DFT results

dissociation of adsorbed MoOF3 into adsorbed MoF3 and O on Mo(321) | optB88-vdW//rev-vdW-DF2 (remark: this method puts whole depositions too far uphill) | ΔE_rxn (species adsorbed separately) -0.23 eV
the reaction cyclo[C(CH2CH3)CH(O)CHCHCHCH]* → cyclo[C(CH2CH2)CH(O)CHCHCHCH]* + H* on Ru(10-11) | rev-vdW-DF2 (remark: not checked against measurements) | ΔE_rxn (species adsorbed separately) -0.36 eV